First-principles data

At the PET-OMat-S (machine-learned potential) level, NiPt4Al5 in P3m1 shows a wavenumber of the lowest-lying optical phonon at the Brillouin zone centre (negative if imaginary) of 23.14 cm⁻¹.
According to PET-OMAD-S (machine-learned potential), ordered AlP0.5As0.5 in R3m has a wavenumber of the lowest-lying optical phonon at the Brillouin zone centre (negative if imaginary) of 80.12 cm⁻¹.
According to MACE-MPA-0 (machine-learned potential), BaCdS2O8 in R-3 has a wavenumber of the lowest-lying optical phonon at the Brillouin zone centre (negative if imaginary) of 67.66 cm⁻¹.
According to PET-MAD-S 1.6 (machine-learned potential), Tl2SrZn2S4 in C2/m has a wavenumber of the lowest-lying optical phonon at the Brillouin zone centre (negative if imaginary) of 14.87 cm⁻¹.
At the HSE06+D3 level, carbon bisulfide in P4_2/mnm ((001) plane strained biaxially by +0.75%) shows a wavenumber of the lowest-lying optical phonon at the Brillouin zone centre (negative if imaginary) of 36.77 cm⁻¹.
At the PET-OMat-S (machine-learned potential) level, Ca8Zn6CdGa in Cmmm shows a wavenumber of the lowest-lying optical phonon at the Brillouin zone centre (negative if imaginary) of 50.73 cm⁻¹.
According to HSE06 hybrid DFT, Hf2Co3Si in P6_3/mmc has a wavenumber of the lowest-lying optical phonon at the Brillouin zone centre (negative if imaginary) of 58.69 cm⁻¹.
At the PET-OMAD-S (machine-learned potential) level, Au2Ag3 in Immm shows a wavenumber of the lowest-lying optical phonon at the Brillouin zone centre (negative if imaginary) of 54.85 cm⁻¹.